{"formula": "cubic perovskite KTaO3", "xc": "r2SCAN + spin-orbit coupling", "CB spin-splitting coefficient α [eV Å]": 0.00}
{"formula": "CoHf6Cl15", "sg": "Im-3m", "xc": "r2SCAN + spin-orbit coupling", "CB spin-splitting coefficient α [eV Å]": 0.00}
{"formula": "Ca6ZrO8", "sg": "Fm-3m", "xc": "r2SCAN + spin-orbit coupling", "CB spin-splitting coefficient α [eV Å]": 0.00}
{"formula": "LiTaF6", "sg": "Fm-3m", "xc": "r2SCAN + spin-orbit coupling", "CB spin-splitting coefficient α [eV Å]": 0.00}